Computed values

Calculations on the reaction MoCl5 → MoCl4* + Cl* at a full inhibitor layer of HCOOH (bound by HCOOH → CHO2* + ½ H2; 7.2 per nm²), less one molecule per cell, on bare Mo(110) (1.54 nm² cell) with optB88-vdW//r²SCAN+rVV10 (remark: not checked against measurements; from a constrained structure, not a true saddle; the inhibitors move aside, over an unknown barrier) yield an ETS − E(separated reactants) of -1.47 eV and a surface reaction barrier starting from the adsorbed state of 0.80 eV. Calculations on an O atom (bonded to 2 Ga and 1 Zn at 1.81 to 2.02 Å) (the lower in coupling of 2 such) in amorphous indium gallium zinc oxide with an atomic ratio of In:Ga:Zn = 1:3:2 (no defects, quench #5) with LAK on r²SCAN geometries (remark: such values missed their lab check; a learned potential made the glass) yield a ¹⁷O C_Q of 4.62 MHz. Calculations on the gas-phase reaction SnCl2 + H2O → SnCl(OH) + HCl with transition-state theory on ωB97M-V (remark: not checked against measurements; the saddle lies below the separated products; the barrier from the reactants' complex may be much higher) yield a log10 of the pseudo-first-order rate coefficient (s⁻¹) at 200 °C under 100 Pa of the co-reactant of -0.1, a log10 of the pseudo-first-order rate coefficient (s⁻¹) at 300 °C under 100 Pa of the co-reactant of 0.4 and a log10 of the pseudo-first-order rate coefficient (s⁻¹) at 400 °C under 100 Pa of the co-reactant of 0.8. With LDA, we obtain for Gd,Ta-codoped polar orthorhombic HfO2 (Pca2₁) with 12.5% Gd and 12.5% Ta on the cation sites (relaxed lattice parameters and positions (zero stress), one Hf24Gd4Ta4O64 SQS, no configurational averaging) (remark: not checked against measurements) a lattice parameter a of 5.203 Å, a b-axis lattice constant of 5.011 Å and a cell parameter c of 5.031 Å. Calculations on a surface O atom (bonded to H and 2 Zn; accepting an H bond from O; 0.2 Å above the adsorbate-free surface's top heavy atom) beside reacted H2S (split into SH (on Zn) and H (on O)) on hydroxylated wurtzite ZnO(0001) (5.6 bridging OH/nm²) (adsorbate coverage of 0.92 per nm²) with r²SCAN ΔSCF on r²SCAN+rVV10 geometries (remark: its lab check passed, but had no case like this; the slab has an unscreened polarization field; the slab's own field lowers the top's lines by roughly 0.2 eV against the substrate's; other products may be lower) yield an O 1s core ionization energy (relative to the vacuum level of the surface with no adsorbate, calibrated using one experimental peak) of 534.77 eV, an O 1s binding energy shift relative to the substrate peak of 1.50 eV and an O 1s initial-state shift vs. the substrate line of 0.42 eV. With HSE06 (partly with r²SCAN force constants) + T-matrix and Boltzmann transport, we obtain for a vacancy on As's site in cubic BAs (F-43m) (charge +1, no free-carrier scattering) (remark: the same calculation in r2SCAN missed its lab check on dopants that give free carriers; from a small supercell, whose images affect the defect strongly; a lower structure may have been missed; this charge state may not be the stable one) a κph (T = 300 K, n_def = 1 × 10¹⁷ cm⁻³) of 1550 W/mK, a lattice thermal conductivity at 300 K for a defect concentration of 1 × 10¹⁸ cm⁻³ of 1130 W/mK, a kL (300 K, defect conc. 1e19 cm⁻³) of 374 W/mK and a 300 K lattice thermal conductivity at a defect density of 1E20 cm-3 of 98.8 W/mK. With RPBE-D3//r²SCAN+rVV10, we obtain for Ga(CH3)3/GaN(10-10) (clean surface) (molecularly adsorbed at 1.01 per nm²) (remark: not checked against measurements; at best metastable, as a reacted form is lower in r2SCAN+rVV10) an adsorption energy, defined as E(adsorbate/surface) − E(surface) − E(free adsorbate) of -1.31 eV. With PBEsol ΔSCF on r²SCAN+rVV10 geometries, we obtain for a C atom (in C2H6Al; bonded to 3 H and Al; one of 2 alike) of reacted AlHMe2 (split into C2H6Al (on O) and H (on Si)) on amorphous SiO2 with a surface OH density of 4.1 nm⁻² (adsorbate coverage of 0.69 per nm²) (remark: not checked against measurements; one small patch, and a learned potential made the glass; the surface is metastable, as it has a lower form; other products may be lower) a core-level C 1s binding-energy shift (relative to C bonded to 3 H and Al in gaseous AlHMe2) of -0.89 eV. Calculations on rutile-structured TiO2 with 2 aluminum substituted for titanium and 1 missing oxygen atom per 16 formula units (film orientation: (100), biaxial strain: +1%, space group: P1, configuration: lowest in energy found, axes: ideal rutile cell) with LDA (remark: the same calculation in PBEsol on the r2SCAN+rVV10 structure missed its lab check; the rutile cell can't hold a distortion that may lower it) yield an ε∞ along a of 6.23, an ion-clamped dielectric constant along b of 6.37 and an optical-frequency dielectric constant for E ∥ c of 7.73. With HSE06, we obtain for nitrogen vacancy (V_N) in the vicinity of the Si4O5N2/Si(001) interface (layer: amorphous Si4O5N2, distance from interface 2: 0.1 Å, bonded atoms: 3 Si) (remark: one site in one model; the defect moves or rebonds away from this site; includes a wider rearrangement of the stack; this method missed its lab check) a Fermi energy relative to the Si VBM at which charge states +1 and -1 are equally stable of 0.89 eV, a depth of the (+1/-1) transition level below the Si conduction band edge of 0.24 eV, an ε(+1/-1) − E_VBM, a-Si4O5N2 of 3.11 eV and a thermodynamic transition level (+1/-1), energy below the conduction band minimum of amorphous Si4O5N2 of 2.90 eV. Calculations on the reaction H* + H* → H2(g) (recombinative desorption) at the two atoms of one dimer (Si-H and Si-H) on otherwise clean Si0.75Ge0.25(001)-2×1 (2.41 nm² cell) with transition-state theory on rev-vdW-DF2//r²SCAN+rVV10 (remark: r2SCAN+rVV10 missed its lab check on barriers; one random arrangement of the alloy) yield a log10(k/s⁻¹) at 400 °C of -3.2, a log10(k/s⁻¹) at 600 °C of 0.7, a log10(k/s⁻¹) at 800 °C of 3.1 and a log10(k/s⁻¹) at 1000 °C of 4.7. Calculations on the point defect P_Si in sinoite (disilicon dinitride oxide) (charge +1, C1 symmetry, atom: the defect's P, with 1 O and 3 N as neighbours) with PBEsol at r²SCAN's lattice yield a highest single-atom vibrational wavenumber with all other atoms frozen of 672 1/cm. With r²SCAN+rVV10//rev-vdW-DF2, we obtain for the reaction Al(CH3CH(CH3)O)(N(CH3)2)* → Al(CH3CH(CH3)O)* + N(CH3)2* on Al-terminated Al3Ti(110) (remark: the same calculation in rev-vdW-DF2 missed its lab check) an activation barrier relative to the adsorbed reactant of 1.19 eV. Calculations on the reaction of adsorbed cyclo[CCH(O)CH2CH2CCHCH2CH] with adsorbed O to adsorbed cyclo[CCH(O)CH2CH2CCHCHCH] and OH on Rh(111) with RPBE//rev-vdW-DF2 yield an Ea relative to separately adsorbed reactants of 1.47 eV. Calculations on the reaction CH3CH2CH2* → CH3CH2CH* + H* on Al-terminated θ-CuAl2(001) with harmonic transition-state theory on optB88-vdW//rev-vdW-DF2 (remark: the same calculation in rev-vdW-DF2 missed its lab check on barriers) yield a base-10 logarithm of the forward reaction rate constant in s⁻¹ at 200 °C of -1.8, a base-10 logarithm of the forward reaction rate constant in s⁻¹ at 300 °C of 0.8, a base-10 logarithm of the forward reaction rate constant in s⁻¹ at 400 °C of 2.6 and a base-10 logarithm of the per-site reverse rate constant in s⁻¹ at 300 °C and unit coverages of 0.0. With scalar-relativistic ωB97M-V, we obtain for an isolated Se⁰–Re⁰ atom pair (lowest electronic state found, relative to the separated-atom limit) (remark: not checked against measurements; lacks spin-orbit coupling, which matters here) an energy relative to the separated atoms at R = 1.6 Å of 10.05 eV, an energy relative to the separated atoms at R = 1.8 Å of 1.409 eV, an energy relative to the separated atoms at R = 2 Å of -1.808 eV and an energy relative to the separated atoms at R = 2.2 Å of -2.634 eV.